Computed values

| Crystal | System | Functional | Remark | Mean Zr polar displacement ⟨ua⟩ [Å] | Average b-axis polar displacement of zirconium atoms [Å] | c component of the average Zr polar displacement [Å] |
|---|---|---|---|---|---|---|
| perovskite (BaZrO3)_8 containing 1 Zr-site Sc and 1 O-site F | lowest-energy ordering sampled, stress-free Pm structure, pseudocubic axes labeled so that a ≤ b ≤ c | r2SCAN+rVV10 | not checked against measurements; its symmetry isn't settled; includes local shifts around the defects | 0.000 | 0.000 | 0.025 |
| perovskite-type BaZrO3 with 2 In on the Zr sublattice and 1 vacancy on the O sublattice per 8 formula units | energetically lowest arrangement found, zero-stress geometry, Pmm2, pseudocubic a ≤ b ≤ c (a shortest, c longest) | LDA | not checked against measurements; includes local shifts around the defects | 0.023 | 0.000 | 0.000 |